| compound | symmetry | case | functional | remark | cell spin magnetic moment [μ_B] | maximum site-projected spin moment [μ_B] |
|---|---|---|---|---|---|---|
| rhombohedral Sn₂RbP₃O₁₂ | R-3 | In-for-Sn substitution (site 2 of 2), 1 in every 4 substituted | vdW-DF-cx | - | 0.992 | 0.066 |
| rhombohedral YKF₂I₂ | R3m | S-for-I substitution (6-fold site), 1 in every 8 substituted | LDA | doubtful | 0.000 | 0.000 |
| trigonal ordered HfS₀.₅Se₁.₅ | P3m1 | Bi-for-S substitution, 1 in every 4 substituted | r2SCAN+D3(BJ) | doubtful | 0.484 | 0.151 |
| wurtzite AlN | P6₃mc | neutral Al vacancy, supercell size: 36 atoms | PBE | - | 3 | 0.664 |
| monoclinic ordered Ba₀.₅Sr₀.₅TiO₃ | Cm | neutral Ti vacancy (site 2 of 2), supercell size: 30 atoms | PBEsol | - | 4 | 0.580 |
| defect chalcopyrite Al₂CdSe₄ | - | Ag-for-Cd substitution, 1 in every 5 substituted | PBEsol | doubtful: the moment doesn't fit the electron count, so bands are partly filled on this k-mesh | 0.543 | 0.080 |
| rhombohedral LiNO₃ | R-3c | neutral Li vacancy, supercell size: 40 atoms | PBEsol+D3 | - | 1 | 0.057 |
| CsRbKCrF6 | F-43m | neutral Rb vacancy, 40-atom cell | PBEsol | - | 11 | 2.161 |